Computed values

Task: estimate the PBE0@PBE result for Cs2FI [R-3m].
Answer: computed direct gap Eg,dir 5.293 eV

Task: estimate the PET-OMAD-S (machine-learned potential) result for AsNb3P2 [#5].
Answer: Voigt–Reuss–Hill shear modulus 86.99 GPa, E_VRH 222.9 GPa, VRH Poisson's ratio 0.281, aggregate compressional wave velocity VP 6.327 km/s, isotropic aggregate VS 3.491 km/s and θD from elastic constants 458.6 K